| Compound | Case | Theory | Remark | Decadic logarithm of the rate coefficient in s⁻¹ for reaction out of the adsorbed state at 250 °C |
|---|---|---|---|---|
| amorphous Ta2O5 at an OH density of 4.7 per nm² with adsorbed Ru(chd)(CO)2*, formed by loss of CO from Ru(chd)(CO)3 | reaction Ru(chd)(CO)2* + H2 → RuH(CO)2(chd·H)* (and then RuC8H10O2 leaves to the gas), 1.27 nm² supercell, gas pressure 10 Pa | transition-state theory on rev-vdW-DF2//r2SCAN+rVV10 | not checked against measurements; a higher saddle may lie on the way; a lower path may exist; one patch of a glass that a learned potential made; the precursor's own reaction is doubtful; the saddle may be that of another motion; the slab has a lower form | 3.7 |
| a-Al2O3 with a surface OH coverage of 7.2 per nm² | reaction O-[C3H9Si]* + InCp → O-In* + [C3H9Si]C5H5 (InCp = (cyclopentadienyl)indium) at a full inhibitor layer of (dimethylamino)trimethylsilane (bound by SiMe3(NMe2) + H* → SiC3H9* + C2H7N; 2.7 per nm²), 1.11 nm² supercell, gas pressure 10 Pa | transition-state theory on rev-vdW-DF2//r2SCAN+rVV10 | not checked against measurements; an unconfirmed saddle; one patch of a glass that a learned potential made; the slab has a lower form; with estimated vibrations | -9.8 |
| a-HfO2 with a surface OH coverage of 6.7 per nm² | reaction O-H* + HfCl4 → O-HfCl3* + HCl at a full inhibitor layer of pinacolborane (bound by HBpin + H* → BC6H12O2* + H2; 3.3 per nm²), 1.19 nm² supercell, gas pressure 10 Pa | transition-state theory on HSE06-D3(BJ)//r2SCAN+rVV10 | not checked against measurements; from a constrained structure, not a true saddle; one patch of a glass that a learned potential made; the true top may be higher; with estimated vibrations | -6.6 |
| methylated amorphous SiO2 as a model for SiOCH, with 2.8 Si–CH3 nm⁻² and 1.4 OH nm⁻² | reaction O-[C3H9Si]* + Cu(hfac)2 → O-Cu(hfac)* + [C3H9Si]hfac (Cu(hfac)2 = bis(hexafluoroacetylacetonato)copper) at a full inhibitor layer of (dimethylamino)trimethylsilane (bound by SiMe3(NMe2) + H* → SiC3H9* + C2H7N; 0.7 per nm²), 1.45 nm² supercell, gas pressure 10 Pa | transition-state theory on optB88-vdW//r2SCAN+rVV10 | not checked against measurements; an unconfirmed saddle; crowded by its periodic images; one patch of a glass that a learned potential made; the slab may have a lower form; with estimated vibrations | -7.6 |
| pristine Mo(110) | reaction AlCl3 → AlCl2* + Cl* at a full inhibitor layer of butanethiol (bound by BuSH → C4H9S* + ½ H2; 5.9 per nm²), 1.54 nm² supercell, gas pressure 10 Pa | transition-state theory on rev-vdW-DF2//r2SCAN+rVV10 | not checked against measurements; from a constrained structure, not a true saddle; the inhibitors move aside, over an unknown barrier; the top may be a constrained point on the way into the layer; with estimated vibrations | -13.8 |
| pristine TiN(100) | reaction Ru(cymene)(chd) → Ru(chd)* + cymene* (Ru(cymene)(chd) = (1,3-cyclohexadiene)(p-cymene)ruthenium) at a full inhibitor layer of acetylacetone (enol) (bound by Hacac → C5H7O2* + ½ H2; 3.4 per nm²), less one molecule per cell,, 1.78 nm² supercell, gas pressure 10 Pa | transition-state theory on optB88-vdW//r2SCAN+rVV10 | not checked against measurements; from a constrained structure, not a true saddle; its electronic state is in doubt; with estimated vibrations | -37.0 |
| amorphous TiO2 with 4.1 OH/nm² after O-H* + Ru(cymene)(chd) → O-Ru(cymene)(chd·H)* | reaction Ru(cymene)(chd·H)* + H2 → Ru(chd·H)(H2)* + cymene (with the co-reactant's H-H bond parted), 1.46 nm² supercell, gas pressure 10 Pa | transition-state theory on HSE06-D3(BJ)//r2SCAN+rVV10 | not checked against measurements; a lower path may exist; an approximate top, which may be no true saddle; one patch of a glass that a learned potential made; with estimated vibrations | -5.1 |
| bare Ru(0001) | reaction Ru(tmm)(CO)3 → C7H5O3Ru* + H* (by C-H scission; Ru(tmm)(CO)3 = tricarbonyl(trimethylenemethane)ruthenium) at a full inhibitor layer of diethyl sulfide (bound by Et2S → C2H5S* + C2H5*; 2.5 per nm²), 1.57 nm² cell, gas at 10 Pa | transition-state theory on rev-vdW-DF2//r2SCAN+rVV10 | not checked against measurements; from a constrained structure, not a true saddle; the inhibitors move aside, over an unknown barrier; the top may be a constrained point on the way into the layer; with estimated vibrations | 1.5 |